Calculated properties

1. AlInO3 (R3c): PBEsol+D3 hole conductivity effective mass (directional harmonic mean) 2.715 m₀, enthalpy of mixing ΔH$_{mix}$ from the R$\bar{3}$c end members In$_2$O$_3$ and Al$_2$O$_3$ 35.19 meV/atom